At the LDA level, KMgN3O6 (R3) shows a mean atomic volume of 11 A^3/atom.
At the r²SCAN+D4 level, Rb2Mg2PBi (P4mm) shows a calculated smallest direct gap of 1.128 eV.
According to OFR2, Na3OI (Pm-3m) has a mean atomic volume of 20 A^3/atom.
At the MS0 level, MgSeS (Cm) shows a mean atomic volume of 23 A^3/atom.
According to HSE, Cu2InAlS4 (I-42m) (-4.5% [001] uniaxial strain, lateral dimensions fixed) has a calculated smallest direct gap of 1.880 eV, an E_strained − E_unstrained of 12.88 meV/atom and a σ (uniaxial, tension positive) of -4.709 GPa.
At the r²SCAN level, Lu4SnC2Sb (P-6m2) (using the Sc4SnC2Sb cell parameters) shows a lowest zone-centre optic mode frequency (negative when imaginary) of 50.53 cm^-1.
According to GGA-PBEsol, Ba2SrLa3Ca6 (I4mm) (+3% biaxial strain in (110), no Poisson relaxation) has a DOS near E_F (about ±0.4 eV) of 1.567 states/eV per atom, an E_strained − E_unstrained of 8.544 meV/atom and an average in-plane stress (σ_xx + σ_yy)/2 (tensile > 0) of 1.006 GPa.
According to PET-OMat-S (machine-learned potential), Sn2Ge2S3Se (Cm) (-2% biaxial strain in the (001) plane) has a mean atomic volume of 24 A^3/atom.